crystal, case, method, remark, direction-averaged optical permittivity
"t-HfO2 (space group P42/nmc) with 6.25% Sc on cation sites, 1.56% compensating V_O and 1.56% uncompensated V_O, each per O site", "stress-free, one quasi-random Hf30Sc2O62 cell", HSE06, "not checked against measurements; the tetragonal cell is distorted, and is tetragonal only on average", 4.52
monoclinic (P21/c) ZrO2 with Mn on 6.25% of the cation sites and compensating vacancies on 3.12% of the O sites, "stress-free, one quasi-random Zr30Mn2O62 cell", PBEsol, not checked against measurements, 5.31
polar orthorhombic (Pca21) HfO2 with Ti on 12.5% of the cation sites, "stress-free, one quasi-random Hf28Ti4O64 cell", r2SCAN, not checked against measurements, 4.97
"polar orthorhombic (Pca21) ZrO2 with Ga on 3.12% of the cation sites, Sc on 3.12% of the cation sites and compensating vacancies on 1.56% of the O sites", "stress-free, one quasi-random Zr30GaScO63 cell", r2SCAN+rVV10, not checked against measurements, 5.00
tetragonal (P42/nmc) Hf0.5Zr0.5O2 with In on 12.5% of the cation sites and Nb on 12.5% of the cation sites, "stress-free, one quasi-random Hf12Zr12In4Nb4O64 cell", r2SCAN+rVV10, "not checked against measurements; the cell is held, and may deform if free", 5.01
tetragonal (P42/nmc) ZrO2 with Be on 3.12% of the cation sites and compensating vacancies on 1.56% of the O sites, "stress-free, one quasi-random Zr31BeO63 cell", LDA, "not checked against measurements; the cell is held, and may deform if free", 5.50
polar o-Hf0.5Zr0.5O2 co-doped on the cation sublattice with Gd (12.5%) and Nb (12.5%), "stress-free, one quasi-random Hf12Zr12Gd4Nb4O64 cell", r2SCAN, not checked against measurements, 4.99
tetragonal (P42/nmc) ZrO2 with Sr on 3.12% of the cation sites and compensating vacancies on 1.56% of the O sites, "clamped to the polar phase's (001) plane at -2% biaxial strain, in its own lowest orientation, one quasi-random Zr31SrO63 cell", r2SCAN+rVV10, not checked against measurements, 5.04
"P42/nmc-phase Hf0.5Zr0.5O2 whose cation sites are 6.25% Y and whose O sites are 1.56% vacant, the vacancies compensating the dopant", "clamped to the polar phase's (111) plane at -2% biaxial strain, in its own lowest orientation, one quasi-random Hf15Zr15Y2O63 cell", PBEsol, "not checked against measurements; the tetragonal cell is distorted, and is tetragonal only on average", 5.25
"P42/nmc-phase HfO2 whose cation sites are 18.8% Al and whose O sites are 4.69% vacant, the vacancies compensating the dopant", "stress-free, one quasi-random Hf26Al6O61 cell", r2SCAN, "not checked against measurements; the tetragonal cell is distorted, and is tetragonal only on average", 4.36
tetragonal HfO2 (P42/nmc) whose cation sites are 6.25% Gd and 3.12% Ti and whose O sites are 1.56% vacant for charge compensation, "stress-free, one quasi-random Hf29Gd2TiO63 cell", r2SCAN+rVV10, not checked against measurements, 4.75
"P42/nmc-phase HfO2 whose cation sites are 6.25% In and whose O sites are 1.56% vacant, the vacancies compensating the dopant", "clamped to the polar phase's (001) plane at -2% biaxial strain, in its own lowest orientation, one quasi-random Hf30In2O63 cell", PBEsol, "not checked against measurements; the tetragonal cell is distorted, and is tetragonal only on average", 5.13
"polar orthorhombic (Pca21) ZrO2 with Y on 3.12% of the cation sites, Ga on 3.12% of the cation sites and compensating vacancies on 1.56% of the O sites", "stress-free, one quasi-random Zr30YGaO63 cell", r2SCAN+rVV10, not checked against measurements, 4.98
monoclinic P21/c HfO2 co-doped with Gd (3.12%) and Nb (3.12%) on the cation sublattice, "stress-free, one quasi-random Hf30GdNbO64 cell", HSE06, not checked against measurements, 4.30
Dy-doped polar orthorhombic ZrO2 (Pca2₁) with Dy on 6.25% of cation sites and charge-compensating vacancies on 1.56% of O sites, "stress-free, one quasi-random Zr30Dy2O63 cell", r2SCAN+rVV10, not checked against measurements, 4.98
"P42/nmc-phase ZrO2 whose cation sites are 6.25% Ga and whose O sites are 1.56% vacant, the vacancies compensating the dopant", "stress-free, one quasi-random Zr30Ga2O63 cell", LDA, not checked against measurements, 5.50
"P42/nmc-phase HfO2 whose cation sites are 18.8% Sb and whose O sites are 4.69% vacant, the vacancies compensating the dopant", "stress-free, one quasi-random Hf26Sb6O61 cell", PBEsol, "not checked against measurements; the tetragonal cell is distorted, and is tetragonal only on average", 5.47
"P42/nmc-phase HfO2 whose cation sites are 3.12% Ba and whose O sites are 1.56% vacant, the vacancies compensating the dopant", "clamped to the polar phase's (001) plane at +2% biaxial strain, in its own lowest orientation, one quasi-random Hf31BaO63 cell", PBEsol, "not checked against measurements; the tetragonal cell is distorted, and is tetragonal only on average", 5.05
"tetragonal (P42/nmc) ZrO2 with La on 6.25% of the cation sites, compensating vacancies on 1.56% of the O sites and uncompensated vacancies on 3.12% of the O sites", "stress-free, one quasi-random Zr30La2O61 cell", r2SCAN+rVV10, not checked against measurements, 5.51
"P42/nmc-phase HfO2 whose cation sites are 6.25% Ca and whose O sites are 3.12% vacant, the vacancies compensating the dopant", "clamped to the polar phase's (001) plane at +2% biaxial strain, in its own lowest orientation, one quasi-random Hf30Ca2O62 cell", r2SCAN, "not checked against measurements; the tetragonal cell is distorted, and is tetragonal only on average", 4.54
tetragonal (P42/nmc) Hf0.5Zr0.5O2 with In on 12.5% of the cation sites and compensating vacancies on 3.12% of the O sites, "stress-free, one quasi-random Hf14Zr14In4O62 cell", LDA, "not checked against measurements; the cell is held, and may deform if free", 5.33
polar o-ZrO2 co-doped on the cation sublattice with Ba (3.12%) and Nb (6.25%), "stress-free, one quasi-random Zr29Nb2BaO64 cell", r2SCAN, not checked against measurements, 5.11
"tetragonal ZrO2:Ge (P42/nmc, Ge at 6.25% of cations)", "clamped to the polar phase's (111) plane at -1% biaxial strain, in its own lowest orientation, one quasi-random Zr30Ge2O64 cell", PBEsol, not checked against measurements, 5.49
Sc-doped polar orthorhombic Hf0.5Zr0.5O2 (Pca2₁) with Sc on 12.5% of cation sites and charge-compensating vacancies on 3.12% of O sites, "stress-free, one quasi-random Hf14Zr14Sc4O62 cell", r2SCAN, not checked against measurements, 4.78
tetragonal (P42/nmc) HfO2 with Ce on 6.25% of the cation sites, "stress-free, one quasi-random Hf30Ce2O64 cell", HSE06, not checked against measurements, 4.54
"tetragonal P42/nmc HfO2 with Sc and Ta substituting 12.5% and 12.5% of the cations, respectively", "stress-free, one quasi-random Hf24Sc4Ta4O64 cell", r2SCAN+rVV10, "not checked against measurements; the tetragonal cell is distorted, and is tetragonal only on average", 4.82
"polar orthorhombic (Pca21) Hf0.5Zr0.5O2 with Y on 6.25% of the cation sites, Ce on 3.12% of the cation sites and compensating vacancies on 1.56% of the O sites", "stress-free, one quasi-random Zr15Hf14Y2CeO63 cell", r2SCAN, not checked against measurements, 4.87
polar o-ZrO2 co-doped on the cation sublattice with Ba (3.12%) and Ta (6.25%), "stress-free, one quasi-random Zr29Ta2BaO64 cell", r2SCAN+rVV10, not checked against measurements, 5.09
monoclinic (P21/c) Hf0.5Zr0.5O2 with Al on 12.5% of the cation sites and F on 6.25% of the anion sites, "stress-free, one quasi-random Hf14Zr14Al4O60F4 cell", r2SCAN, not checked against measurements, 4.41
"P42/nmc-phase ZrO2 whose cation sites are 6.25% Gd and whose O sites are 1.56% vacant, the vacancies compensating the dopant", "clamped to the polar phase's (001) plane at +2% biaxial strain, in its own lowest orientation, one quasi-random Zr30Gd2O63 cell", r2SCAN, "not checked against measurements; the tetragonal cell is distorted, and is tetragonal only on average", 4.82
tetragonal ZrO2 (P42/nmc) whose cation sites are 3.12% Al and 3.12% Y and whose O sites are 1.56% vacant for charge compensation, "stress-free, one quasi-random Zr30AlYO63 cell", r2SCAN+rVV10, not checked against measurements, 5.00
"P42/nmc-phase HfO2 whose cation sites are 6.25% Gd and whose O sites are 1.56% vacant, the vacancies compensating the dopant", "clamped to the polar phase's (111) plane at 0% biaxial strain, in its own lowest orientation, one quasi-random Hf30Gd2O63 cell", r2SCAN+rVV10, "not checked against measurements; the tetragonal cell is distorted, and is tetragonal only on average", 4.70